Calculated properties

monoclinic HfO₂(001) after amination, with bridge-bonded NH₂ at 3.8 nm⁻² and bridge-bonded OH at 3.8 nm⁻², surface Hf atom (bonded to 5 O, and to F of the adsorbate; 1.4 Å below the adsorbate-free surface's top heavy atom) beside reacted WF6 (split into F5H2NW (with NH2 from the slab, on Hf and O) and F (on Hf)), at a coverage of 0.95/nm² / HSE06 ΔSCF on r²SCAN+rVV10 geometries (remark: its lab check passed, but had no case like this; the surface is metastable, as it has a lower form; its calibration, in a metal, may not carry over; other products may be lower; less sure for a transition metal in a compound) / Hf 4f7/2 binding energy (referenced to the vacuum level of the adsorbate-free surface, calibrated to one measured line) 20.80 eV